{"formula": "triclinic SrAuIn", "sg": "P-1", "xc": "mBEEF", "electronic density of states near the Fermi level (within about 0.4 eV) [states/eV per atom]": 0.502}